Calculated properties

Formula & System & Method & Remark & Result \\
\hline
Al(111)/wz-Al₀.₆₇Sc₀.₃₃N(0001)/Al(111) heterostructure under short-circuit conditions & 8 cation planes thick, ordered alloy with zigzag chains of the rarer cation, fcc Al strained to fit the film, abrupt single-domain model, with 1/3 N removed and 1/3 O added for each outermost cation at its top interface, polarized toward the top interface, at the interface that the polarization points toward & r2SCAN+rVV10 & not checked against measurements; an electrode reconstructed & distance between the film's outermost cation plane and the first electrode plane 2.56 Å; buckling Δz of the first electrode plane 0.09 Å; net charge of the nearer electrode half by Bader partitioning, normalised to interface area -3.14 e/nm²; mean Bader charge q_Bader of the film's outermost N -2.28 e; mean Bader charge q_Bader of the film's outermost O -1.63 e; greatest out-of-plane protrusion of the film's N atoms past its interfacial cation layer -0.64 Å \\
a shorted capacitor of wurtzite Al0.67Sc0.33N (0001) between Ru(0001) electrodes & 8 cation planes thick, ordered alloy with zigzag chains of the rarer cation, hcp Ru strained to fit the film, abrupt single-domain model, at the interface that the polarization points away from & r2SCAN+rVV10 & not checked against measurements & distance between the film's outermost cation plane and the first electrode plane 2.56 Å; buckling Δz of the first electrode plane 0.21 Å; net charge of the nearer electrode half by Bader partitioning, normalised to interface area 2.05 e/nm²; mean Bader charge q_Bader of the film's outermost N -1.92 e; greatest out-of-plane protrusion of the film's N atoms past its interfacial cation layer 0.82 Å \\